First-principles data

With r²SCAN with HSE06 band edges, we obtain for the O_i defect in Ba4Ga2O7 [P21/c] (at the allowed chemical potentials that minimize its formation energy) (remark: further charges may be stable) a formation energy in the +1 charge state with the Fermi level at the valence band maximum of 0.64 eV, a formation energy in the 0 charge state with the Fermi level at the valence band maximum of 1.50 eV, a formation energy in the -1 charge state with the Fermi level at the valence band maximum of 3.59 eV and a formation energy in the -2 charge state with the Fermi level at the valence band maximum of 5.50 eV.
With r²SCAN+rVV10 with HSE06 band edges, we obtain for the Si_Cu defect in stannite Cu2HgSiTe4 (at the allowed chemical potentials that minimize its formation energy) a formation energy in the +3 charge state with the Fermi level at the valence band maximum of 1.31 eV, a formation energy in the +2 charge state with the Fermi level at the valence band maximum of 1.59 eV, a formation energy in the +1 charge state with the Fermi level at the valence band maximum of 1.61 eV and a formation energy in the -1 charge state with the Fermi level at the valence band maximum of 2.97 eV.
With DFT-HSE06, we obtain for the C_As–V_As complex in B3 AlAs a complex binding energy for EF at the VBM (positive = bound) of 1.18 eV, a complex binding energy for EF at midgap (positive = bound) of 0.60 eV, a complex binding energy for EF at the CBM (positive = bound) of -0.21 eV and a complex binding energy for neutral defects (positive = bound) of 1.98 eV.
Calculations on a random alloy of La2NiPt0.5Ti0.5O6 [P21/c] with r²SCAN+U yield a mean Pt–O NN distance of 2.02 Å and a mean Ti–O NN distance of 1.97 Å.
With DFT-r2SCAN, we obtain for the (10-12) Ca3SeS2 surface [P-3m1] (top layer Ca3SeS2, then Ca3SeS2) a specific surface energy of 0.48 J/m^2.
Calculations on the H_i defect in Sr5Al2Sb6 [Pnma] (at the allowed chemical potentials that minimize its formation energy) with r²SCAN+rVV10 with HSE06 band edges (remark: further charges may be stable) yield a formation energy in the +1 charge state with the Fermi level at the valence band maximum of 1.05 eV and a formation energy in the -1 charge state with the Fermi level at the valence band maximum of 1.78 eV.
In the lab, Si (Fd-3m) shows a surface energy of 1.24 J/m² (single crystal, solid-vapour). Calculations on the (10-10) hexagonal diamond Si surface (top layer Si, then Si) with DFT-r2SCAN yield a specific surface energy of 1.35 J/m^2.
Calculations on a (10-1)-oriented surface of NH4V(NH3)O(PO4) [P21] (top layer HO, then N, from the bulk band edges) with r²SCAN+U+rVV10 yield an electron affinity χ of 3.02 eV.
Calculations on the (001) AlTaO4 surface [C2/m] (top layer 2 O, then Al, from the bulk band edges) with DFT-r2SCAN yield an IP of 7.56 eV.
With r²SCAN+rVV10 with HSE06 band edges, we obtain for Cd vacancy in MgCd3S4 [P-43m] (remark: further charges may be stable) a zero-phonon line (ZPL) for electron capture at q = -1 of 1.16 eV, a relaxation energy for electron capture in charge state -1 of 0.57 eV, an average phonon energy for electron capture in charge state -1 of 23 meV, a lower limit on the Huang–Rhys factor for electron capture by a center of charge -1 of 24.3, a classical ΔEb for nonradiative electron capture at charge -1 of 0.16 eV and a free-to-bound emission peak (radiative electron capture, initial q = -1) of 0.60 eV.
With DFT-r2SCAN, we obtain for the (101) surface of BaVO3Cl [Pnma] (ending in Cl over Ba, from the bulk band edges) an electron affinity χ of 4.59 eV.
With r²SCAN with HSE06 band edges, we obtain for the Dy_Ba defect in Dion–Jacobson CsBa2Ta3O10 (at the allowed chemical potentials that minimize its formation energy) a formation energy in the +1 charge state with the Fermi level at the valence band maximum of -3.10 eV and a formation energy in the 0 charge state with the Fermi level at the valence band maximum of 0.27 eV.
With r²SCAN with HSE06 band edges, we obtain for the V_Ba defect in BaTi2O5 [Pnma] an unpaired electron number in the q = +4 state of 0.00, an unpaired electron number in the q = +3 state of 1, an unpaired electron number in the q = +2 state of 2, an unpaired electron number in the q = +1 state of 1, an unpaired electron number in the q = 0 state of 0.00 and an unpaired electron number in the q = -2 state of 0.00.
With DFT-r2SCAN, we obtain for the La_Hf–Li_i complex in monoclinic HfO2 (remark: some electrons of La_Hf–Li_i(-1) may be the host's own; some electrons of La_Hf–Li_i(-2) may be the host's own) an ε(-/2-) − Ev of 4.77 eV.
Calculations on the (100) surface of ZnAs2 [P21/c] (ending in ZnAs over 2 As) with DFT-r2SCAN yield a change in distance of the outermost As atoms from the slab midplane on relaxation of 0.16 Å and a change in distance of the outermost Zn atoms from the slab midplane on relaxation of -0.41 Å.
Calculations on the random-alloy phase of GeSSe (89.6% Se) [Pnma] with DFT-HSE06 yield a calculated VBM–CBM gap of 1.40 eV.
Calculations on Bi3InSe6 [R3m] with r²SCAN+rVV10 yield a nearest-neighbour bond length d(In–Se) of 2.69 Å and a nearest-neighbour bond length d(Bi–Se) of 2.84 Å.
Calculations on the (001) Sm5Ir2 surface [C2/c] (top layer SmIr, then Sm) with DFT-r2SCAN yield an electron work function of 3.09 eV.
Calculations on the (001) V5CrSi2 surface [P-4m2] (top layer a half layer of V, then V2Si) with DFT-r2SCAN yield a specific surface energy of 2.63 J/m^2.
Calculations on the Re_Mo defect in ordered W0.5Mo0.5TeSe [P-6m2] with r²SCAN+rVV10 with HSE06 band edges (remark: further charges may be stable) yield an ε(+/0) − Ev of 1.02 eV and an Ec − ε(+/0) of 0.03 eV.
With DFT-r2SCAN, we obtain for the (110) surface of Mg2Rh5GeB2 [P4/mbm] (ending in half a plane of Ge over MgRh2) a specific surface energy of 1.77 J/m^2.
With r²SCAN with HSE06 band edges, we obtain for the Mg_In defect in AgCuIn2S4 [I-42m] (at the allowed chemical potentials that minimize its formation energy) a formation energy in the 0 charge state with the Fermi level at the valence band maximum of 0.92 eV and a formation energy in the -1 charge state with the Fermi level at the valence band maximum of 1.00 eV.
Calculations on Li on Sr's site in rock-salt SrS [Fm-3m] with r²SCAN+rVV10 with HSE06 band edges yield a zero-phonon line (ZPL) for electron capture at q = 0 of 2.81 eV, a relaxation energy for electron capture in charge state 0 of 0.55 eV, an average phonon energy for electron capture in charge state 0 of 26 meV, a lower limit on the Huang–Rhys factor for electron capture by a center of charge 0 of 21.3, a classical ΔEb for nonradiative electron capture at charge 0 of 2.32 eV and a free-to-bound emission peak (radiative electron capture, initial q = 0) of 2.26 eV.
Calculations on the H_i defect in KTlO2 [R-3m] with DD-RSH-CAM yield an ε(+/0) − Ev of 2.97 eV and an Ec − ε(+/0) of 0.03 eV.